{"formula": "a-In–Ga–Zn–O with cation ratio In:Ga:Zn = 3:2:1", "case": "O atom (of a hydroxyl; neighbours Ga at 2.02 Å (which has 5 O), In at 2.17 Å (6 O), In at 2.21 Å (6 O); H at 0.994 Å; 0.99 Å from the defect) at interstitial H (charge +1; as a hydroxyl; nearest metals Ga at 2.4 Å, Ga at 2.6 Å, Ga at 2.6 Å, In at 2.6 Å and In at 2.9 Å)", "xc": "HSE06 ΔSCF on r²SCAN geometries", "remark": "a learned potential made the glass; without the cell's charged background, about 0.2 eV higher per unit of positive charge", "oxygen 1s core-level binding energy minus its mean value in the film without defects [eV]": 1.88}
{"formula": "HfO2/Si(001)", "case": "O atom (bonded to 4 Hf at 2.16 to 2.22 Å; 4.1 Å from the defect's centre; 3.5 Å into the amorphous HfO2 from the interface) at an O vacancy (charge 0; 1.0 Å into the amorphous HfO2 from the interface) in a stack", "xc": "r²SCAN ΔSCF on HSE06 geometries", "remark": "atoms' shifts narrowly missed their lab check; one small model of the interface", "O 1s CLS vs. the same atom with the defect absent [eV]": 0.02}
{"formula": "SiO2/Si(110)", "case": "O atom (bonded to 1 B at 1.36 Å and 1 Si at 1.62 Å with an angle of 130°; bonded to the added B; 5.2 Å into the amorphous SiO2 from the interface) at a Si dangling bond (backed by three O) with B in place of the Si (charge 0; 4.1 Å into the amorphous SiO2 from the interface) in a stack", "xc": "r²SCAN ΔSCF on HSE06 geometries", "remark": "atoms' shifts narrowly missed their lab check; one small model of the interface", "O 1s CLS vs. the same atom with the defect absent [eV]": 0.29}
{"formula": "a-In–Ga–Zn–O with cation ratio In:Ga:Zn = 5:1:6", "case": "O atom (neighbours Ga at 1.87 Å (which has 4 O), Zn at 2.01 Å (4 O), Zn at 2.01 Å (3 O), Zn at 2.02 Å (4 O); 2.73 Å from the defect) at interstitial H (charge -1; as H on metal; nearest metals Zn at 1.6 Å, In at 2.6 Å, Zn at 2.7 Å, Ga at 3.1 Å and Zn at 3.1 Å)", "xc": "r²SCAN ΔSCF", "remark": "not checked against measurements; a learned potential made the glass; usually not the lowest form at this charge; includes a lasting rearrangement of the glass; without the cell's charged background, about 0.2 eV higher per unit of positive charge", "oxygen 1s core-level binding energy minus its mean value in the film without defects [eV]": 0.65}
{"formula": "a-In–Ga–Zn–O with cation ratio In:Ga:Zn = 10:1:1", "case": "O atom (neighbours In at 2.13 Å (which has 4 O), In at 2.21 Å (5 O), In at 2.38 Å (6 O), In at 2.40 Å (5 O); 2.5 Å from the defect) at an O vacancy (charge +2; the missing O was bonded to 4 In; nearest metals In at 2.3 Å, In at 2.5 Å, In at 2.5 Å, In at 3.1 Å and In at 3.6 Å)", "xc": "LAK ΔSCF on r²SCAN geometries", "remark": "not checked against measurements; a learned potential made the glass; without the cell's charged background, about 0.2 eV higher per unit of positive charge", "oxygen 1s core-level binding energy minus its mean value in the film without defects [eV]": 0.44}
{"formula": "amorphous In-Zn-O with In:Zn = 1:1", "case": "O atom (neighbours Zn at 1.92 Å (which has 4 O), Zn at 1.98 Å (4 O), In at 2.12 Å (5 O), In at 2.53 Å (5 O); 2.38 Å from the defect) at an O vacancy with one H 4.1 Å away (charge -1; as H on metal; the missing O was bonded to 2 In and 2 Zn; the metals nearest to the vacant site are Zn at 1.6 Å, In at 1.8 Å, In at 2.5 Å, In at 3.1 Å and Zn at 3.3 Å)", "xc": "r²SCAN ΔSCF", "remark": "not checked against measurements; a learned potential made the glass; metals trap two of the electrons, and in HSE06 such forms are almost never as stable as charge +1; without the cell's charged background, about 0.2 eV higher per unit of positive charge", "oxygen 1s core-level binding energy minus its mean value in the film without defects [eV]": -0.53}
{"formula": "clean C54 TiSi2(001) surface", "case": "O atom (bonded to C and Si, and to Ti of the surface) of intact adsorbed SiMe3(OMe), coverage 0.64 per nm²", "xc": "PBEsol ΔSCF on r²SCAN+rVV10 geometries", "remark": "not checked against measurements; the thin slab distorts; the surface is metastable, as it has a lower form; at best metastable, as a reacted form is lower; a bond of the surface opens", "core-level O 1s binding-energy shift (relative to O bonded to C and Si in gaseous SiMe3(OMe), after adding the adsorbate-free surface's work function) [eV]": -0.20}
{"formula": "hexagonal La2O3", "case": "defect pair of a germanium substitutional on lanthanum and a vacancy on the oxygen sublattice, charge +1, on the O site with 4 La at 2.37 to 2.45 Å, atom: O with 1 Ge at 1.92 Å and 3 La at 2.37 to 2.41 Å, 1.9 Å from the defect", "xc": "r²SCAN ΔSCF", "remark": "such values missed their lab check", "ΔEB(O 1s) relative to the same site in the perfect lattice [eV]": 0.70, "O 1s binding energy minus its site-averaged value in the defect-free lattice [eV]": 0.83, "O 1s initial-state CLS vs. the equivalent site in defect-free bulk [eV]": 0.60, "final-state contribution to the O 1s core-level shift relative to the same site in the perfect crystal [eV]": 0.10}
{"formula": "amino-functionalized (001) facet of monoclinic-phase HfO2, carrying 3.8 NH2 bridges and 3.8 OH bridges per nm²", "case": "O atom (bonded to N of the surface) of reacted O3 (split into HO2 (with H from the slab, on Hf) and H2NO (with NH2 from the slab, with no bond to the surface)), coverage 0.95 per nm²", "xc": "r²SCAN ΔSCF on r²SCAN+rVV10 geometries", "remark": "not checked against measurements; the surface is metastable, as it has a lower form; other products may be lower; less sure, as electrons probably drifted into a level that the hole pulls down", "O 1s core-level shift (CLS) from O bonded to O in the free O3 molecule [eV]": -4.49, "O 1s binding-energy shift due to final-state effects (relative to O bonded to O in O3 gas) [eV]": -2.28}
{"formula": "a-In–Ga–Zn–O with cation ratio In:Ga:Zn = 1:4:1", "case": "O atom (neighbours Ga at 1.85 Å (which has 4 O), Ga at 1.87 Å (4 O), Ga at 1.91 Å (5 O); 2.41 Å from the defect) at an O vacancy (charge +2; the missing O was bonded to 1 In and 3 Ga; nearest metals Ga at 2.1 Å, Ga at 2.2 Å, Ga at 2.3 Å, In at 2.5 Å and Ga at 3.1 Å)", "xc": "LAK ΔSCF on r²SCAN geometries", "remark": "not checked against measurements; a learned potential made the glass; includes a lasting rearrangement of the glass; without the cell's charged background, about 0.2 eV higher per unit of positive charge", "oxygen 1s core-level binding energy minus its mean value in the film without defects [eV]": 0.71}
{"formula": "Pt(111), with a quarter layer of O in fcc hollows (2×2)", "case": "O atom (in C8H10O2Ru; bonded to C; the higher in binding energy of 2 such) of the adsorbed product of the step Ru(dmbd)(CO)3 → Ru(dmbd)(CO)2* + CO* (dmbd = 2,3-dimethylbutadiene), coverage 0.94 per nm²", "xc": "r²SCAN ΔSCF on r²SCAN+rVV10 geometries", "remark": "not checked against measurements; the program warned about the relaxation's electronic state; the product may have lower forms", "EB(O 1s) + φ(adsorbate-free surface) − EB(O 1s of gaseous Ru(dmbd)(CO)3, site bonded to C) [eV]": -1.90, "initial-state part of the O 1s shift (relative to O bonded to C in gaseous Ru(dmbd)(CO)3, after adding the adsorbate-free surface's work function) [eV]": 0.58, "final-state (screening) part of the O 1s shift (relative to O bonded to C in gaseous Ru(dmbd)(CO)3, after adding the adsorbate-free surface's work function) [eV]": -2.48}
{"formula": "HfO2 on Al2O3 (both amorphous)", "case": "O atom (bonded to 3 Hf at 2.06 to 2.12 Å; 1.5 Å from the defect's centre; 5.9 Å into the amorphous HfO2 from the other interface) at interstitial H (charge +1; 4.7 Å into the amorphous HfO2 from the interface) in a stack", "xc": "r²SCAN ΔSCF on HSE06 geometries", "remark": "atoms' shifts narrowly missed their lab check; one small model of the interface", "O 1s CLS vs. the same atom with the defect absent [eV]": 0.46}
{"formula": "Al2O3 on In3GaZn2O8 (both amorphous)", "case": "O atom (bonded to 1 Al at 1.76 Å and 2 In at 2.06 to 2.09 Å; 2.9 Å from the defect's centre; 2.2 Å into the amorphous In3GaZn2O8 from the interface) at an O vacancy with added S (charge 0; 0.4 Å into the amorphous Al2O3 from the interface) in a stack", "xc": "PBEsol ΔSCF on HSE06 geometries", "remark": "atoms' shifts narrowly missed their lab check; one small model of the interface; includes a wider rearrangement of the stack", "O 1s CLS vs. the same atom with the defect absent [eV]": 0.45, "initial-state contribution to the O 1s core-level shift relative to the same atom without the defect [eV]": 0.61, "contribution of final-state screening to the oxygen 1s XPS shift compared with the same atom without the defect [eV]": -0.16}
{"formula": "clean CoSi2(111) surface with Si–Co–Si trilayer termination", "case": "O atom (in C4CoO4; bonded to C, and to Si of the surface) of reacted Co2(CO)8 (split into 2 × C4CoO4 (on Co and Si)), coverage 0.91 per nm²", "xc": "r²SCAN ΔSCF on r²SCAN+rVV10 geometries", "remark": "not checked against measurements; other products may be lower", "ΔEB(O 1s) + Φ(adsorbate-free surface), relative to the average over 6 O bonded to C in gaseous Co2(CO)8 [eV]": -2.59, "initial-state part of the O 1s shift (relative to O bonded to C in gaseous Co2(CO)8, a mean over 6 such atoms, after adding the adsorbate-free surface's work function) [eV]": -0.04, "final-state (screening) part of the O 1s shift (relative to O bonded to C in gaseous Co2(CO)8, a mean over 6 such atoms, after adding the adsorbate-free surface's work function) [eV]": -2.55}
{"formula": "HfO2 on SiO2 (both amorphous)", "case": "added O atom (bonded to 1 Si at 1.62 Å and 2 Hf at 2.14 to 2.30 Å; 0.3 Å into the amorphous SiO2 from the interface) at interstitial O (charge -2; 0.3 Å into the amorphous SiO2 from the interface) in a stack", "xc": "HSE06 ΔSCF", "remark": "atoms' shifts narrowly missed their lab check; one small model of the interface; includes a wider rearrangement of the stack; atoms move off their sites; includes this model's interface dipole", "O 1s core-electron binding energy shift (ΔCEBE), zeroed at the interior average of the amorphous HfO2 film without the defect [eV]": 0.53}
{"formula": "amorphous In-Ga oxide (In:Ga = 1:5)", "case": "O atom (neighbours Ga at 1.98 Å (which has 5 O), Ga at 1.99 Å (5 O), In at 2.08 Å (4 O)), defect-free, quenched sample 7", "xc": "r²SCAN ΔSCF", "remark": "not checked against measurements; a learned potential made the glass", "oxygen 1s core-level binding energy minus its mean value in the film without defects [eV]": -0.83}
{"formula": "a-In–Ga–Zn–O with cation ratio In:Ga:Zn = 2:1:2", "case": "O atom (of a hydroxyl; neighbours In at 2.16 Å (which has 5 O), In at 2.22 Å (5 O), Zn at 2.33 Å (5 O); H at 0.981 Å; 0.98 Å from the defect) at two interstitial H from a split H2 (charge 0; as one H on metal and a hydroxyl; the metals nearest to either H are Zn at 1.6 Å, In at 2.7 Å, In at 2.8 Å, Zn at 2.8 Å and In at 3.1 Å)", "xc": "r²SCAN ΔSCF", "remark": "a learned potential made the glass", "oxygen 1s core-level binding energy minus its mean value in the film without defects [eV]": 1.31}
{"formula": "bromellite (BeO)", "case": "lithium substitutional on beryllium, charge -1, atom: O with 3 Be at 1.58 Å and 1 Li at 1.81 Å, 1.8 Å from the defect", "xc": "HSE06 ΔSCF on r²SCAN geometries", "remark": "such values missed their lab check", "ΔBE(O 1s) vs. defect-free bulk [eV]": -1.50}
{"formula": "amorphous Al2O3 on amorphous InGaZn4O7", "case": "O atom (bonded to 2 Ga at 1.89 to 1.99 Å, 1 Al at 1.93 Å and 1 Zn at 2.16 Å; 3.0 Å from the defect's centre; 0.9 Å into the amorphous InGaZn4O7 from the interface) at an O vacancy with added F (charge +1; 0.3 Å into the amorphous Al2O3 from the interface) in a stack", "xc": "HSE06 ΔSCF", "remark": "atoms' shifts narrowly missed their lab check; one small model of the interface", "O 1s core-electron binding energy shift (ΔCEBE), zeroed at the interior average of the amorphous InGaZn4O7 film without the defect [eV]": 1.93}
{"formula": "(100)-oriented orthorhombic Hf0.5Zr0.5O2 on amorphous SiO2", "case": "O atom (bonded to 2 Si at 1.65 to 1.86 Å, 1 La at 2.46 Å and 1 Hf at 2.58 Å; bonded to the added La; 0.5 Å into the amorphous SiO2 from the interface) at an O vacancy with 2 La in place of Hf and Zr beside it (charge -2; 0.8 Å into the orthorhombic Hf0.5Zr0.5O2 from the interface) in a stack", "xc": "HSE06 ΔSCF", "remark": "atoms' shifts narrowly missed their lab check; one small model of the interface; the alloy is an ordered stand-in", "O 1s CLS vs. the same atom with the defect absent [eV]": -1.72}
{"formula": "amorphous In-Zn-O with In:Zn = 1:3", "case": "O atom (of a hydroxyl; neighbours Zn at 1.99 Å (which has 4 O), In at 2.22 Å (4 O), Zn at 2.42 Å (5 O); H at 0.978 Å; 0.98 Å from the defect) at interstitial H (charge -1; as a hydroxyl; nearest metals Zn at 2.5 Å, In at 2.5 Å, Zn at 2.6 Å, In at 2.7 Å and Zn at 2.7 Å)", "xc": "r²SCAN ΔSCF", "remark": "a learned potential made the glass; it may ionize in a larger cell; metals trap two of the electrons, and in HSE06 such forms are almost never as stable as charge +1; without the cell's charged background, about 0.2 eV higher per unit of positive charge", "oxygen 1s core-level binding energy minus its mean value in the film without defects [eV]": 0.34}
{"formula": "a-In–Ga–Zn–O with cation ratio In:Ga:Zn = 1:3:6", "case": "O atom (neighbours Zn at 1.91 Å (which has 4 O), In at 2.09 Å (5 O), In at 2.10 Å (5 O); 1.72 Å from the defect) at an O vacancy (charge +2; the missing O was bonded to 3 In and 1 Zn; nearest metals Zn at 2.4 Å, In at 2.4 Å, In at 2.5 Å, In at 2.7 Å and In at 2.9 Å)", "xc": "r²SCAN ΔSCF", "remark": "not checked against measurements; a learned potential made the glass; includes a lasting rearrangement of the glass; without the cell's charged background, about 0.2 eV higher per unit of positive charge", "oxygen 1s core-level binding energy minus its mean value in the film without defects [eV]": -0.48}
{"formula": "SiO2/4H-SiC(1-100)", "case": "O atom (bonded to 1 H at 0.96 Å and 1 Si at 1.64 Å with an angle of 114°; bonded to the added H; 1.7 Å into the amorphous SiO2 from the interface) at interstitial H (charge 0; spin moment 1 μB; 1.8 Å into the amorphous SiO2 from the interface) in a stack", "xc": "PBEsol ΔSCF on HSE06 geometries", "remark": "atoms' shifts narrowly missed their lab check; one small model of the interface; the mean of any spin-split line; its carriers may lie in a trap of the stack's own; the H stays a proton, with its electrons on the stack's own atoms", "O 1s core-electron binding energy shift (ΔCEBE), zeroed at the interior average of the amorphous SiO2 film without the defect [eV]": -0.50}
{"formula": "a-SiO2 on a-InGaZnO4 (model 2)", "case": "O atom (bonded to 1 N at 1.50 Å and 2 Si at 1.71 to 1.77 Å; bonded to the added N; 1.4 Å into the amorphous SiO2 from the interface) at an O vacancy with added N (charge +1; 1.6 Å into the amorphous SiO2 from the interface) in a stack", "xc": "HSE06 ΔSCF", "remark": "atoms' shifts narrowly missed their lab check; one small model of the interface; includes this model's interface dipole", "O 1s core-electron binding energy shift (ΔCEBE), zeroed at the interior average of the amorphous InGaZnO4 film without the defect [eV]": 4.17}
{"formula": "a-In–Ga–Zn–O with cation ratio In:Ga:Zn = 1:2:1", "case": "O atom (neighbours Ga at 1.81 Å (which has 4 O), In at 2.01 Å (5 O), Zn at 2.48 Å (5 O)), defect-free, quenched sample 6", "xc": "HSE06 ΔSCF on r²SCAN geometries", "remark": "not checked against measurements; a learned potential made the glass", "oxygen 1s core-level binding energy minus its mean value in the film without defects [eV]": -0.62}
{"formula": "bixbyite In2O3", "case": "defect pair of an aluminum substitutional on indium and a zirconium substitutional on indium, charge +1, on the In site with 6 O at 2.18 Å and the In site with 6 O at 2.13 to 2.23 Å, atom: O with 1 Al at 2.03 Å, 1 Zr at 2.08 Å and 2 In at 2.30 to 2.32 Å, 2.0 Å from the defect", "xc": "HSE06 ΔSCF on r²SCAN geometries", "remark": "such values missed their lab check", "ΔBE(O 1s) vs. defect-free bulk [eV]": 0.38}
{"formula": "amorphous ZrO2 on amorphous Al2O3", "case": "O atom (bonded to 3 Zr at 2.02 to 2.28 Å; 4.1 Å from the defect's centre; 5.0 Å into the amorphous ZrO2 from the other interface) at interstitial H (charge -1; 5.2 Å into the amorphous ZrO2 from the interface) in a stack", "xc": "r²SCAN ΔSCF on HSE06 geometries", "remark": "atoms' shifts narrowly missed their lab check; one small model of the interface; includes a wider rearrangement of the stack", "O 1s core-electron binding energy shift (ΔCEBE), zeroed at the interior average of the amorphous ZrO2 film without the defect [eV]": -0.23}
{"formula": "amorphous Ga-Zn-O with Ga:Zn = 2:1", "case": "O atom (of a hydroxyl; neighbours Ga at 1.90 Å (which has 4 O), Zn at 1.98 Å (4 O), Zn at 2.46 Å (3 O); H at 0.987 Å; 0.99 Å from the defect) at interstitial H (charge -1; as a hydroxyl; nearest metals Ga at 2.4 Å, Zn at 2.5 Å, Zn at 2.6 Å, Zn at 2.6 Å and Ga at 2.7 Å)", "xc": "HSE06 ΔSCF on r²SCAN geometries", "remark": "a learned potential made the glass; metals trap two of the electrons; includes a lasting rearrangement of the glass; without the cell's charged background, about 0.2 eV higher per unit of positive charge", "oxygen 1s core-level binding energy minus its mean value in the film without defects [eV]": 1.35}
{"formula": "HfO2 on InGaZn4O7 (both amorphous)", "case": "O atom (bonded to 1 H at 0.99 Å, 1 Zn at 2.01 Å and 1 In at 2.10 Å; bonded to the added H; 5.0 Å into the amorphous InGaZn4O7 from the interface) at Hf on Zn's site with added H (charge +3; 3.5 Å into the amorphous InGaZn4O7 from the interface) in a stack", "xc": "PBEsol ΔSCF on HSE06 geometries", "remark": "atoms' shifts narrowly missed their lab check; one small model of the interface; includes a wider rearrangement of the stack", "O 1s CLS vs. the same atom with the defect absent [eV]": 1.27, "initial-state contribution to the O 1s core-level shift relative to the same atom without the defect [eV]": 0.60, "contribution of final-state screening to the oxygen 1s XPS shift compared with the same atom without the defect [eV]": 0.67}
{"formula": "amorphous In-Zn-O with In:Zn = 5:1", "case": "O atom (of a hydroxyl; neighbours In at 2.24 Å (which has 6 O), In at 2.42 Å (5 O), In at 2.51 Å (5 O); H at 0.971 Å; 0.97 Å from the defect) at an O vacancy holding two H (charge +2; as one H on metal and a hydroxyl; the missing O was bonded to 3 In; nearest metals In at 2.0 Å, In at 2.3 Å, In at 2.7 Å, Zn at 2.8 Å and In at 3.5 Å)", "xc": "HSE06 ΔSCF on r²SCAN geometries", "remark": "a learned potential made the glass; without the cell's charged background, about 0.2 eV higher per unit of positive charge", "oxygen 1s core-level binding energy minus its mean value in the film without defects [eV]": 1.65}
{"formula": "amorphous In-Zn-O with In:Zn = 1:2", "case": "O atom (of a hydroxyl; neighbours Zn at 2.07 Å (which has 5 O), Zn at 2.13 Å (4 O), In at 2.36 Å (6 O); H at 0.968 Å; 0.97 Å from the defect) at interstitial H (charge +1; as a hydroxyl; nearest metals Zn at 2.5 Å, Zn at 2.5 Å, Zn at 2.7 Å, Zn at 2.7 Å and In at 2.8 Å)", "xc": "r²SCAN ΔSCF", "remark": "a learned potential made the glass; without the cell's charged background, about 0.2 eV higher per unit of positive charge", "oxygen 1s core-level binding energy minus its mean value in the film without defects [eV]": 1.40}
{"formula": "InGaZnO4 (amorphous, 6.9 surface OH per nm²)", "case": "O atom (in C4H13HfN2O; bonded to H and Hf; accepting an H bond from O) of the adsorbed product of the step O-Hf(NMe2)3* + H2O → O-Hf(NMe2)2(OH)* + HNMe2 (earlier: Hf(NMe2)4 binds at O-H and loses NMe2 as HNMe2), coverage 0.86 per nm²", "xc": "r²SCAN ΔSCF on r²SCAN+rVV10 geometries", "remark": "not checked against measurements; one small patch, and a learned potential made the glass; the surface is metastable, as it has a lower form; the product may have lower forms", "XPS chemical shift of O 1s vs. O bonded to 2 H in H2O(g) [eV]": -3.77, "O 1s binding-energy shift excluding final-state relaxation, relative to O coordinated to 2 H in gaseous H2O [eV]": -0.58, "screening contribution to the O 1s binding energy shift with respect to O bound to 2 H atoms in gaseous H2O [eV]": -3.19}